Simulation summary

MACE-MPA-0 (machine-learned potential) predicts that CdCr<sub>6</sub>Ge in Pm-3 has a G<sub>VRH</sub> of 67.56 GPa, a Hill-averaged Young's modulus of 180.4 GPa, a C11 of 281.4 GPa, a C12 of 133.4 GPa, a C44 of 63.57 GPa and a Poisson's ratio ν<sub>H</sub> in the Hill approximation of 0.336.
DFT-LDA predicts that HfSSe in P3m1 has a G<sub>VRH</sub> of 28.48 GPa, a Hill-averaged Young's modulus of 68.81 GPa, a C11 of 138.0 GPa, a C12 of 27.27 GPa and a C13 of 8.38 GPa.
PET-MAD-S 1.6 (machine-learned potential) predicts that diamond-cubic Si in Fd-3m (pressure: 8 GPa) has a G<sub>VRH</sub> of 57.82 GPa, a Hill-averaged Young's modulus of 150.3 GPa, a C11 of 179.2 GPa, a C12 of 98.33 GPa and a C44 of 73.46 GPa. As measured, Si (A4 (diamond), Fd-3m) at ambient pressure has a C44 of 79 GPa (single crystal). As measured, Si (Fd-3m) at ambient pressure has a Young's modulus of 163 GPa and a C12 of 65.23 GPa (single crystal, 298 K). As measured, Si (cubic, Fd-3m) at ambient pressure has a C11 of 165.8 GPa (298 K). As measured, Si (diamond, Fd-3m) at ambient pressure has a shear modulus of 67 GPa (298 K, in the (111) plane).
PET-OMat-S (machine-learned potential) gives Cu<sub>3</sub>AsSe<sub>3</sub>S in R3m a G<sub>VRH</sub> of 19.15 GPa, a Hill-averaged Young's modulus of 47.41 GPa, a C11 of 76.70 GPa, a C12 of 40.08 GPa, a C13 of 9.97 GPa and a C33 of 34.22 GPa.